Simulation summary

PET-OMat-S (machine-learned potential) gives orthorhombic MgAlInS4 in #16 a B_0 of 39 GPa.